DFT results

## TiMoS2Se2 (space group P-6m2), S_Se^{0}, calculated in a cell of 24 atoms
GFN1-xTB (tight binding) results
remark: doubtful: it relaxed to a cell whose proportions differ from the given one's by over 8%
DOS within ~0.4 eV of EF: 0.556 states/eV per atom

## CaGa2Sb2 (space group R-3m)
r²SCAN results
DOS within ~0.4 eV of EF: 0.049 states/eV per atom

## AuCuSn8 (space group C222), Sb_Sn (site 2 of 2), 12.5% Sb-doped
r2SCAN+D3(BJ)-ATM+SOC results
DOS within ~0.4 eV of EF: 0.400 states/eV per atom

## ordered TaS0.5Se1.5 (space group P3m1), As_Se (site 3 of 3), 1/12 substitution
r2SCAN+D3(BJ) results
remark: doubtful
DOS within ~0.4 eV of EF: 0.597 states/eV per atom

## K2PbP3 (space group R-3m)
r²SCAN results
remark: doubtful
DOS within ~0.4 eV of EF: 0.303 states/eV per atom

## ReWMo2P4I4 (space group Pm)
optB86b-vdW results
DOS within ~0.4 eV of EF: 0.562 states/eV per atom

## Cd (space group Fm-3m)
SCAN results
remark: doubtful
DOS within ~0.4 eV of EF: 0.364 states/eV per atom

## Sn2CGe (space group Cm), B_Sn (next to 1 C), 1/18 substitution
RPBE results
DOS within ~0.4 eV of EF: 0.159 states/eV per atom

## ZrTa2C3 (space group Immm), V_Zr^{0}, calculated in a cell of 30 atoms
r²SCAN results
DOS within ~0.4 eV of EF: 0.232 states/eV per atom

## SbTaS2Se2 (space group P-6m2), S_Se^{0}, calculated in a cell of 24 atoms
rev-vdW-DF2 results
DOS within ~0.4 eV of EF: 0.536 states/eV per atom

## Li3Ga2 (space group R-3m), Cu_Ga, 1/14 substitution
GGA-PBE results
DOS within ~0.4 eV of EF: 0.205 states/eV per atom

## CdSnTe3 (space group R3m), V substituting for Sn, 1 in 7
GGA-PBE results
DOS within ~0.4 eV of EF: 0.604 states/eV per atom
spin polarization P close to the Fermi level: 0.70 %
total spin magnetic moment of the cell: 1.784 μB
maximum local spin moment: 1.600 μB

## FeNi2O4 (space group Fd-3m)
rSCAN results
remark: doubtful
DOS within ~0.4 eV of EF: 0.734 states/eV per atom

## CrMoN2 (space group P63/mmc), Ti substituting for Mo, 25% Ti
revPBE results
DOS within ~0.4 eV of EF: 0.579 states/eV per atom

## W2Zr2S6TeSe, 2D form
GGA-PBE results
DOS within ~0.4 eV of EF: 0.514 states/eV per atom

## millerite (NiS) (space group R3m)
BLYP+U results
DOS within ~0.4 eV of EF: 0.453 states/eV per atom